Calculated properties

When the OsBr2 + Br⁻ channel of DEA to gaseous OsBr3 is calculated with PBE0-D3(BJ)//ωB97X-D3(BJ) (remark: not checked against measurements), the thermochemical threshold at 0 K is -0.51 eV.
We ran transition-state theory on r2SCAN+rVV10 on the reaction [C5H14NSi]* + HfCpCl3 → Cl* + [C5H14NSi]Hf(C5H5)Cl2* (HfCpCl3 = trichloro(cyclopentadienyl)hafnium) at a full inhibitor layer of (dimethylamino)trimethylsilane (bound by SiMe3(NMe2) → SiC5H14N* + ½ H2; 1.9 per nm²) on bare Ru(0001) (1.57 nm² cell, gas at 10 Pa) (remark: not checked against measurements; an unconfirmed saddle; the product can fall back, so it assumes a further step that takes 1 s; with estimated vibrations) and found that its log10 of the net rate per site in s⁻¹ at 150 °C, ignoring competing reactions is -14.3, its log10 of the net rate per site in s⁻¹ at 250 °C, ignoring competing reactions is -14.3 and its log10 of the net rate per site in s⁻¹ at 350 °C, ignoring competing reactions is -14.3.
When a substrate-free Hf0.5Zr0.5O2 film with a thickness of 8 cation layers, cut parallel to the (101) plane of the polar Pca21 crystal (P along c, Hf and Zr ordered on alternate planes, adsorption of 1 × (F⁻ on the positive side, H⁺ on the negative side) per 37 Å²) is calculated with r2SCAN+rVV10 (remark: not checked against measurements), the expansion (+) or contraction (−) of the 7–8 cation layer spacing relative to bulk (numbering starts at the face the polarization points toward) is -10.3 %.
We ran LAK on r2SCAN geometries on an In atom (neighbours O at 2.08, 2.11, 2.16, 2.17 and 2.30 Å; nearest metal In at 3.33 Å; 2.34 Å from the defect) at an O vacancy (charge +1; the missing O was bonded to 3 In; nearest metals In at 2.1 Å, In at 2.3 Å, In at 2.4 Å, In at 2.8 Å and Ga at 3.7 Å) in a-In-Ga-O (cation ratio In:Ga = 3:1) (remark: a learned potential made the glass; it may ionize in a larger cell; this form is never the stable one in HSE06) and found that its N_s↑ − N_s↓ in the atom's PAW sphere is 0.021 electrons, its atomic p spin population (PAW sphere) is 0.018 electrons and its d spin density integrated over the atom's PAW sphere is 0.006 electrons.
When the gas-phase ion-pair formation e⁻ + NEt2 → CH3CHNCH2CH3⁺ + H⁻ + e⁻ (parent molecule: diethylaminyl radical) is calculated with PBE0-D3(BJ)//ωB97X-D3(BJ) (remark: not checked against measurements), the thermochemical threshold at 0 K is 9.12 eV.
When gaseous CoCp(CO) (name: carbonyl(cyclopentadienyl)cobalt) is calculated with ωB97M-V//ωB97X-D3(BJ), the weight of Co-centered 3d orbitals in the vertical-ionization hole orbital is 94 %, the weight of C-centered 2p orbitals in the vertical-ionization hole orbital is 5 % and the RMS radius of the vertically ionized orbital is 0.9 Å.
We ran r2SCAN meta-GGA on O interstitial in 3:1:2 (In:Ga:Zn) amorphous In-Ga-Zn oxide (charge 0, as a peroxide ion, with O bonded to Ga at 1.95 Å, Zn at 2.38 Å, and O bonded to Zn at 1.98 Å, In at 2.40 Å, In at 2.50 Å) (remark: a learned potential made the glass) and found that its r(O–O) is 1.512 Å, its highest harmonic vibrational frequency of the defect atoms (host fixed) is 834 cm-1 and its Bader charge averaged over those O atoms is -0.74 e.
When an adlayer of Me-amd on Al/Co-terminated CoAl(110) (0.91 nm² cell, Me-amd: N,N'-dimethylacetamidinate) is calculated with optB88-vdW//rev-vdW-DF2 (remark: not checked against measurements), the mean energy of formation per adspecies at a surface density of 1.1 nm⁻², relative to CH4(g), NH3(g) and H2(g) is 2.75 eV, the mean energy of formation per adspecies at a surface density of 2.2 nm⁻², relative to CH4(g), NH3(g) and H2(g) is 2.71 eV, the mean energy of formation per adspecies at a surface density of 3.3 nm⁻², relative to CH4(g), NH3(g) and H2(g) is 2.97 eV and the mean energy of formation per adspecies at a surface density of 4.4 nm⁻², relative to CH4(g), NH3(g) and H2(g) is 3.62 eV.